Q: What does PBE0@PBE give for trigonal Mo$_{2}$SSe$_{3}$ [#156]?
A: The computed band gap is 1.8 eV.

Task: estimate the MACE-MPA-0+D3(BJ) (machine-learned potential) result for monoclinic Al$_{2}$InAs$_{2}$Sb [#8].
Answer: energy of formation -0.2 eV/atom

Task: estimate the PET-MAD-S 1.6 (machine-learned potential) result for trigonal SnSi$_{7}$ [#156] (+2% biaxial strain parallel to (0001)).
Answer: energy relative to the unstrained cell 9.708 meV/atom and mean in-plane stress, positive in tension 3.428 GPa

Task: estimate the PBE result for LiCo4Ge6 [I-42m].
Answer: lattice constant a 6.152 Å and lattice constant c 8.649 Å

Q: What does PBEsol give for orthorhombic TaMoSi$_{2}$ [#25] (under an applied pressure of 2.5 GPa)?
A: The density of states within about 0.4 eV of the Fermi level is 0.551 states/eV per atom.

Task: estimate the MACE-MPA-0 (machine-learned potential) result for orthorhombic TaFeS$_{4}$ [#65].
Answer: volume 18 Å³/atom

Task: estimate the PBE result for monoclinic GeSi$_{2}$N$_{4}$ [#6] (under biaxial strain of -2.25% in the (010) plane, other dimensions fixed) (remark: doubtful).
Answer: energy relative to the unstrained cell 19.61 meV/atom

Q: What does PBE give for Ni6InSi6 [P6/mmm]?
A: The volume is 13 Å³/atom.